Calculated properties

Q: What does TM give for AlTiV (No. 107) (remark: doubtful: it includes the strain energy of another functional's geometry)?
A: The ΔE_f is -0.19 eV atom⁻¹.

Q: What does SevenNet-l3i5 (machine-learned potential) give for C₁₂H₁₂Cl₁₂ (No. 2) (remark: doubtful: it includes the strain energy of another functional's geometry)?
A: The ΔE_f is -0.18 eV atom⁻¹.

Q: What does r2SCAN give for Nb₂Se₄Te₂Zr (No. 164) (remark: doubtful: it includes the strain energy of another functional's geometry)?
A: The ΔE_f is -0.98 eV atom⁻¹.

Q: What does r2SCAN+rVV10 give for Y3Rh2AuIn3 (P-62m) (remark: doubtful: it includes the strain energy of another functional's geometry)?
A: The ΔE_f is -0.84 eV atom⁻¹.

Q: What does PBEsol give for Co₄Ni₂TaTi (No. 25)?
A: The ΔE_f is -0.33 eV atom⁻¹.

Q: What does r2SCAN+rVV10 give for 1T-tantalum ditelluride (No. 164)?
A: The ΔE_f is -0.38 eV atom⁻¹.

Task: estimate the WC result for InBiS2 (R-3m).
Answer: ΔE_f -0.46 eV atom⁻¹

Q: What does MACE-MPA-0 (machine-learned potential) give for C₂CuRb (No. 131)?
A: The ΔE_f is 0.19 eV atom⁻¹.

Task: estimate the r2SCAN+rVV10 result for Se₃TeVW (No. 12).
Answer: ΔE_f -0.47 eV atom⁻¹

Task: estimate the HSE06 result for Fe3Se (Cmcm).
Answer: ΔE_f -0.06 eV atom⁻¹

Task: estimate the LDA result for ReRu₂Y₂ (No. 71).
Answer: ΔE_f -0.20 eV atom⁻¹

Q: What does HSE06 give for AgAu₂Cu₂Pd₃ (No. 160) (remark: doubtful: it includes the strain energy of another functional's geometry)?
A: The ΔE_f is -0.11 eV atom⁻¹.

Q: What does PBEsol give for CoNaP₂V (No. 119)?
A: The ΔE_f is -0.56 eV atom⁻¹.

Task: estimate the mBEEF result for NbIrCo2 (Amm2) (remark: doubtful: it includes the strain energy of another functional's geometry).
Answer: ΔE_f -0.29 eV atom⁻¹

Q: What does r2SCAN give for CoNi3GeSi3 (Pm)?
A: The ΔE_f is -0.41 eV atom⁻¹.

Q: What does PET-OMat-S (machine-learned potential) give for CuRu₃Zn₄ (No. 63)?
A: The ΔE_f is 0.06 eV atom⁻¹.

Q: What does r2SCAN give for Cs2TiI3Cl3 (Fmm2)?
A: The ΔE_f is -1.80 eV atom⁻¹.

Q: What does PBEsol give for Ba₅Mn₅O₁₃ (No. 83)?
A: The ΔE_f is -2.27 eV atom⁻¹.

Task: estimate the revTPSS result for AgAuCl₅Cs₂F (No. 42) (remark: doubtful: it includes the strain energy of another functional's geometry).
Answer: ΔE_f -1.19 eV atom⁻¹

Q: What does r2SCAN+rVV10 give for ordered Si₀.₅Ge₁.₅N₂O (No. 1) (remark: doubtful: it includes the strain energy of another functional's geometry)?
A: The ΔE_f is -1.03 eV atom⁻¹.

Q: What does HSE06 give for CdMgSe₆Zn₄ (No. 156)?
A: The ΔE_f is -0.92 eV atom⁻¹.

Task: estimate the MACE-MPA-0 (machine-learned potential) result for Al₃Mg₃Ti₂ (No. 47).
Answer: ΔE_f -0.16 eV atom⁻¹

Task: estimate the r2SCAN result for InMn₅ (No. 65) (remark: doubtful: it relaxed to a cell whose proportions differ from the given one's by over 8%).
Answer: ΔE_f 0.05 eV atom⁻¹

Q: What does PBEsol give for AlCaInNi₂ (No. 119)?
A: The ΔE_f is -0.28 eV atom⁻¹.

Task: estimate the PET-OMat-S (machine-learned potential) result for AgAl₂CuS₃Te (No. 1) (P1 site ordering, fraction of unlike pairs = 50%).
Answer: ΔE_f -0.60 eV atom⁻¹

Q: What does r2SCAN give for ordered Pd₂Al₁.₅Ga₁.₅ (No. 7)?
A: The ΔE_f is -0.67 eV atom⁻¹.

Task: estimate the PBEsol result for BaCa₂Cd (No. 63).
Answer: ΔE_f -0.16 eV atom⁻¹

Task: estimate the HSE06 result for SnTe₂Zn (No. 186) (remark: doubtful: it includes the strain energy of another functional's geometry).
Answer: ΔE_f -0.32 eV atom⁻¹

Q: What does SevenNet-l3i5+D3(BJ) (machine-learned potential) give for ordered Cu₂Zn₀.₅Hg₀.₅GeSSe₃ (No. 8)?
A: The ΔE_f is -0.30 eV atom⁻¹.

Q: What does revTPSS give for SrRuFeO6 (P-31m) (remark: not the ground state; doubtful: it includes the strain energy of another functional's geometry)?
A: The ΔE_f is -1.44 eV atom⁻¹.

Task: estimate the SevenNet-l3i5 (machine-learned potential) result for ordered Ta₀.₈Nb₀.₂C (No. 87).
Answer: ΔE_f -0.61 eV atom⁻¹

Q: What does PET-OMat-S+D3(BJ) (machine-learned potential) give for 1T-CCl₂Gd₂ (No. 164)?
A: The ΔE_f is -1.68 eV atom⁻¹.